Simulation summary

[HSE06 + spin-orbit coupling] rock salt SnSe in Fm-3m, mobile electrons: peak τ-scaled power factor σS²/τ at 900 K under the constraint abs(S) ≥ 100 μV K⁻¹ = 75 ×10¹⁰ W/(m K² s)
[r²SCAN] ZnGeO3 in C2/c: static εr = 11
[r²SCAN+rVV10 and r²SCAN] barium strontium aluminum phosphide (Ba2SrAl2P4) in C2/m: Fröhlich coupling constant α for electrons = 0.900, electron-polaron binding energy Eb = 28 meV, polaronic electron mass = 0.43 mₑ, dimensionless Fröhlich hole–phonon coupling constant = 1.15, binding energy of the hole polaron = 36 meV, polaron-renormalised hole mass = 0.84 mₑ
[r²SCAN] PbBPO5 in P3121: B–O nearest-neighbor distance = 1.44 Å, P–O nearest-neighbor distance = 1.51 Å, Pb–O nearest-neighbor distance = 2.53 Å
[r²SCAN] Ba3Si2B6O16 in P-1, at 600 K: frequency at which the normalised accumulated lattice thermal conductivity for 100 nm crystallites reaches 50% = 81 cm⁻¹, frequency at which the normalised accumulated lattice thermal conductivity for 100 nm crystallites reaches 90% = 524 cm⁻¹
[r²SCAN] Cu2In2TeS3 in C2, at 300 K: κL along a in a single 100 nm grain = 2.7 W/(m·K), lattice thermal conductivity κL of an individual 100 nm crystallite along the b axis = 2.6 W/(m·K), lattice thermal conductivity along the c axis within a single 100 nm grain = 2.8 W/(m·K)
[HSE06] magnesium mercury cadmium selenide (MgHgCd2Se4) in I-42m: optical dielectric constant = 6.10, optical index n = 2.47, birefringence δ = 0.011, normal-incidence reflectivity from ε∞ = 0.179, high-frequency polarizability α∞ = 33.6 Å³ per formula unit
[r²SCAN] intermetallic TaPt2 in Cmcm, at 600 K: median free path of the heat carriers = 4.3 nm, median velocity of the phonons responsible for heat conduction = 2.0 km s⁻¹, median phonon scattering time for heat-carrying modes = 1.8 ps
[HSE06 + spin-orbit coupling] BaZrGe2O7 in C2, mobile electrons: maximum power factor divided by relaxation time at 300 K = 2.8 ×10¹⁰ W/(m K² s), maximum power factor divided by relaxation time at 600 K = 7.6 ×10¹⁰ W/(m K² s), maximum power factor divided by relaxation time at 900 K = 13 ×10¹⁰ W/(m K² s)
[r²SCAN + spin-orbit coupling] silver bismuth scandium sulfide (Ag2BiScS4) in P2/m, mobile electrons (remark: The undoped crystal's own electrons and holes change the coefficient by 10 μV/K or more up to 10¹⁸ per cm³ at 900 K, and the second set's often at heavier doping and lower temperature too. Those values hang on the gap, and on giving electrons and holes the same relaxation time. r2SCAN usually makes a gap too narrow. HSE06 gives these bands a gap of 1.15 eV): thermopower at 600 K for a doping level of 1e+18 cm⁻³ = -629 μV K⁻¹, thermopower at 600 K for a doping level of 1e+19 cm⁻³ = -433 μV K⁻¹, thermopower at 600 K for a doping level of 1e+20 cm⁻³ = -253 μV K⁻¹, thermopower at 600 K for a doping level of 1e+21 cm⁻³ = -106 μV K⁻¹
[HSE06 + spin-orbit coupling] bismuth scandium oxide (BiScO3) in Pnma, holes: thermopower at 600 K for a doping level of 1e+18 cm⁻³ = 769 μV K⁻¹, thermopower at 600 K for a doping level of 1e+19 cm⁻³ = 571 μV K⁻¹, thermopower at 600 K for a doping level of 1e+20 cm⁻³ = 373 μV K⁻¹, thermopower at 600 K for a doping level of 1e+21 cm⁻³ = 178 μV K⁻¹
[r²SCAN] BaSr2GaO4F in I4/mcm, at 600 K: κL along a in a single 100 nm grain = 1.4 W/(m·K), lattice thermal conductivity κL of an individual 100 nm crystallite along the b axis = 1.4 W/(m·K), lattice thermal conductivity along the c axis within a single 100 nm grain = 1.5 W/(m·K)